epsilon-magnesium phosphate hydroxide by r2SCAN meta-GGA => vibrational free energy F_vib at T = 50 K 114 meV/atom, vibrational free energy F_vib at T = 100 K 113 meV/atom, vibrational free energy F_vib at T = 200 K 107 meV/atom, vibrational free energy F_vib at T = 298 K 96 meV/atom, vibrational free energy F_vib at T = 600 K 31 meV/atom, vibrational free energy F_vib at T = 1000 K -105 meV/atom
NiSbAsO6 in P-31c by r2SCAN+U => vibrational free energy F_vib at T = 50 K 78 meV/atom, vibrational free energy F_vib at T = 100 K 77 meV/atom, vibrational free energy F_vib at T = 200 K 71 meV/atom, vibrational free energy F_vib at T = 298 K 58 meV/atom, vibrational free energy F_vib at T = 600 K -15 meV/atom, vibrational free energy F_vib at T = 1000 K -165 meV/atom
SrMnSbO6 in P312 by r2SCAN+U => vibrational free energy F_vib at T = 50 K 64 meV/atom, vibrational free energy F_vib at T = 100 K 62 meV/atom, vibrational free energy F_vib at T = 200 K 52 meV/atom, vibrational free energy F_vib at T = 298 K 34 meV/atom, vibrational free energy F_vib at T = 600 K -57 meV/atom, vibrational free energy F_vib at T = 1000 K -234 meV/atom
CoN2F2 in P-3m1 by r2SCAN+rVV10 => vibrational free energy F_vib at T = 50 K 66 meV/atom, vibrational free energy F_vib at T = 100 K 63 meV/atom, vibrational free energy F_vib at T = 200 K 47 meV/atom, vibrational free energy F_vib at T = 298 K 22 meV/atom, vibrational free energy F_vib at T = 600 K -94 meV/atom, vibrational free energy F_vib at T = 1000 K -302 meV/atom
Na4P3 in Cmcm by r2SCAN meta-GGA => vibrational free energy F_vib at T = 50 K 33 meV/atom, vibrational free energy F_vib at T = 100 K 30 meV/atom, vibrational free energy F_vib at T = 200 K 12 meV/atom, vibrational free energy F_vib at T = 298 K -16 meV/atom, vibrational free energy F_vib at T = 600 K -146 meV/atom, vibrational free energy F_vib at T = 1000 K -377 meV/atom
AsI3 (arsenous iodide) in R-3 by r2SCAN+rVV10 => vibrational free energy F_vib at T = 50 K 14 meV/atom, vibrational free energy F_vib at T = 100 K 4 meV/atom, vibrational free energy F_vib at T = 200 K -31 meV/atom, vibrational free energy F_vib at T = 298 K -78 meV/atom, vibrational free energy F_vib at T = 600 K -266 meV/atom, vibrational free energy F_vib at T = 1000 K -576 meV/atom
FeAuO4 in I41md by r2SCAN+U => vibrational free energy F_vib at T = 50 K 69 meV/atom, vibrational free energy F_vib at T = 100 K 68 meV/atom, vibrational free energy F_vib at T = 200 K 60 meV/atom, vibrational free energy F_vib at T = 298 K 45 meV/atom, vibrational free energy F_vib at T = 600 K -37 meV/atom, vibrational free energy F_vib at T = 1000 K -200 meV/atom
TaBe3 in R-3m by r2SCAN meta-GGA => vibrational free energy F_vib at T = 50 K 79 meV/atom, vibrational free energy F_vib at T = 100 K 78 meV/atom, vibrational free energy F_vib at T = 200 K 72 meV/atom, vibrational free energy F_vib at T = 298 K 59 meV/atom, vibrational free energy F_vib at T = 600 K -12 meV/atom, vibrational free energy F_vib at T = 1000 K -160 meV/atom
BaCo2Si2O7 in C2/c by r2SCAN+U => vibrational free energy F_vib at T = 50 K 78 meV/atom, vibrational free energy F_vib at T = 100 K 76 meV/atom, vibrational free energy F_vib at T = 200 K 66 meV/atom, vibrational free energy F_vib at T = 298 K 49 meV/atom, vibrational free energy F_vib at T = 600 K -37 meV/atom, vibrational free energy F_vib at T = 1000 K -203 meV/atom
Ba3Ca3As4P2 in P-62m by r2SCAN+rVV10 => vibrational free energy F_vib at T = 50 K 25 meV/atom, vibrational free energy F_vib at T = 100 K 20 meV/atom, vibrational free energy F_vib at T = 200 K -3 meV/atom, vibrational free energy F_vib at T = 298 K -37 meV/atom, vibrational free energy F_vib at T = 600 K -186 meV/atom, vibrational free energy F_vib at T = 1000 K -443 meV/atom
PrAl3(BO3)4 (praseodymium aluminium borate) in C2/c by r2SCAN meta-GGA => vibrational free energy F_vib at T = 50 K 108 meV/atom, vibrational free energy F_vib at T = 100 K 107 meV/atom, vibrational free energy F_vib at T = 200 K 103 meV/atom, vibrational free energy F_vib at T = 298 K 93 meV/atom, vibrational free energy F_vib at T = 600 K 35 meV/atom, vibrational free energy F_vib at T = 1000 K -91 meV/atom
ilmenite-type lithium metaarsenate by r2SCAN meta-GGA => vibrational free energy F_vib at T = 50 K 82 meV/atom, vibrational free energy F_vib at T = 100 K 82 meV/atom, vibrational free energy F_vib at T = 200 K 77 meV/atom, vibrational free energy F_vib at T = 298 K 66 meV/atom, vibrational free energy F_vib at T = 600 K -1 meV/atom, vibrational free energy F_vib at T = 1000 K -142 meV/atom